r2SCAN+rVV10 gives a C atom (in a molecule with no bond to the surface; bonded to 3 H and C) of intact adsorbed BuNH2 on OH-terminated α-cristobalite SiO₂(101) bearing 4.9 single Si–OH groups per square nanometer (adsorbed at a surface density of 0.61 × 10¹⁴ per cm²) a bond length C-H of 1.09 Å, a bond length C-C of 1.52 Å and a height above the adsorbate-free surface's top heavy atom of 2.4 Å.
r2SCAN+rVV10 gives a C atom (in CH3Al; bonded to 3 H and Al) of reacted AlHMe2 (split into CH4Al (on Si) and CH3 (on Si)) on bare Si(100), with buckled dimers (p(2×2)) (coverage 0.85 per nm²) (remark: other products may be lower) a bond length C-H of 1.09 Å, a bond length C-Al of 1.94 Å and a height above the adsorbate-free surface's top heavy atom of 3.4 Å.
r2SCAN+rVV10 predicts that a C atom (bonded to 3 H and In; one of 3 alike) of intact adsorbed InMe3 on hydroxylated α-Al₂O₃(0001) termination with 15.3 μ-OH/nm² (adsorbed at a surface density of 0.73 × 10¹⁴ per cm²) has a bond length C-H of 1.09 Å, a bond length C-In of 2.20 Å and a height above the adsorbate-free surface's top heavy atom of 2.9 Å.